DFT results

According to PET-OMAD-S (machine-learned potential), InCuSiTe3Se (P1, #1) has a bulk modulus K of 36 GPa. At the PBEsol level, CrLi2OCl5 (Cm, #8) (remark: without LO-TO splitting) shows a top zone-centre optical mode of 1078 cm-1.